Crystal & Symmetry & Method & Bulk modulus [GPa] & measured \\
\hline
RuCuZn₂ & I4/mmm & r²SCAN & 171 & - \\
Os₃O₅(OH) & Pmn2₁ & r²SCAN & 236 & - \\
magnesium heptaboride & Amm2 & r²SCAN & 178 & - \\
Ce₃HfO₈ & Pm3̄m & r²SCAN & 209 & - \\
Cu₂MgGeSe₄ & Pmn2₁ & r2SCAN+rVV10 & 65 & - \\
V₅Fe₁₀Ga₄Si & I4/m & r²SCAN & 159 & - \\
CuMoO2 & R-3m & r2SCAN+U & 142 & - \\
CsBi & P2₁2₁2₁ & r2SCAN+rVV10 & 12 & - \\
K2CoO3 & P21/m & r²SCAN & 39 & - \\
TiWO₄ & P2/m & r2SCAN+U & 242 & - \\
TaRe2C2 & P-3m1 & r²SCAN & 369 & - \\
Co₂TiGa & I4/mmm & r²SCAN & 176 & - \\
GdTiO₃ & Cmcm & r2SCAN+U & 197 & - \\
Sr₂SBr₂ & R3̄m & r2SCAN+rVV10 & 21 & - \\
Rh₄Zn₃Ge & Im3̄m & r²SCAN & 208 & - \\
Ga₂Ti₇O₆ & C2/m & r²SCAN & 179 & - \\
YGePo & P3̄m1 & r²SCAN & 26 & - \\
Li₂C₂O₄·10H₂O & P1̄ & r2SCAN+rVV10 & 23 & - \\
IrIn₂ & Fm3̄m & r²SCAN & 121 & - \\
manganese disulphide & Pa3̄ & LDA & 176 & MnS2 (hauerite, Pa-3): bulk modulus = 76 GPa (powder, isothermal, static compression) \\
LaMnGa & P4/nmm & r²SCAN & 53 & - \\
CoNi₂Be₃ & P3̄m1 & r²SCAN & 206 & - \\
InMoO₃ & P1̄ & r2SCAN+U & 152 & - \\
K3Cu2Cl9 & C2/c & r²SCAN & 15 & - \\